Calculated properties

At the HSEsol+SOC level, ZnIrYCa (C2, no. 5) shows a computed energy gap of 0.0 eV. According to HSE06, PtIr<sub>5</sub> (P4/mmm, no. 123) has a computed energy gap of 0.0 eV. At the HISS level, the (0001) face of Ag<sub>3</sub>Te (P6<sub>3</sub>/mmc, no. 194) (9.5 Å film) shows a computed energy gap of 0.0 eV. At the PBEsol+D3(BJ) level, the (10-11) surface of Au3Sb2 (P-3m1) (9.5 Å film) shows a computed energy gap of 0.0 eV.